bare TiN(100), inhibitor layer of diethyl disulfide (bound by Et2S2 → 2 C2H5S*), 1.78 nm² cell, 0.6 molecules per nm²; r2SCAN+rVV10; mean surface-adsorbate S-Ti bond length: 2.64 Å; mean Q_Bader of a molecule's largest adsorbed fragment: -0.61 e; change in the cell's dipole moment from the uninhibited surface (positive if its positive end points outward): -0.48 e Å